Simulation summary

Formula; Symmetry; System; Functional; Remark; Result
Mo2RuB2; No. 58; structure optimized with r2SCAN, axes chosen so that b > a > c; LAK; -; "ballistic conductance per area (across the (001) plane) 0.787 ×10¹⁵ S/m²; ballistic conductance per area (across the (100) plane) 0.459 ×10¹⁵ S/m²; ballistic conductance per area (across the (010) plane) 0.658 ×10¹⁵ S/m²; ballistic conductance per area (across the (110) plane) 0.554 ×10¹⁵ S/m²; ballistic conductance per area (across the (101) plane) 0.736 ×10¹⁵ S/m²; ballistic conductance per area (across the (011) plane) 0.770 ×10¹⁵ S/m²"
Heusler LiNi2Sn; -; -; TASK; "not checked against measurements; the lattice has imaginary phonons at 295 K in one or more functionals"; "ballistic conductance per area (across the (001) plane) 1.00 ×10¹⁵ S/m²; ballistic conductance per area (across the (110) plane) 1.02 ×10¹⁵ S/m²; ballistic conductance per area (across the (111) plane) 1.05 ×10¹⁵ S/m²; ballistic conductance per area (mean over all planes) 1.02 ×10¹⁵ S/m²"
Mg3Ir; P63/mmc; r2SCAN structure; LAK; -; "ballistic conductance per area (across the (0001) plane) 0.488 ×10¹⁵ S/m²; ballistic conductance per area (across the (10-10) plane) 0.443 ×10¹⁵ S/m²; ballistic conductance per area (across the (11-20) plane) 0.442 ×10¹⁵ S/m²; ballistic conductance per area (across the (10-11) plane) 0.490 ×10¹⁵ S/m²"
ζ′-Au5Sn; -; r2SCAN-relaxed structure; r2SCAN meta-GGA; -; "ballistic conductance per area (across the (0001) plane) 0.482 ×10¹⁵ S/m²; ballistic conductance per area (across the (10-10) plane) 0.653 ×10¹⁵ S/m²; ballistic conductance per area (across the (11-20) plane) 0.647 ×10¹⁵ S/m²; ballistic conductance per area (across the (10-11) plane) 0.629 ×10¹⁵ S/m²"